Computed values

compound, space group, system, functional, ionisation energy [eV]
KPtO6I (11-20), No. 149, 7.8 Å thick film, DFT-PBEsol, 6.27
Tl2HgSiSe4 (100), No. 121, 11.9 Å thick film, DFT-PBEsol, 5.41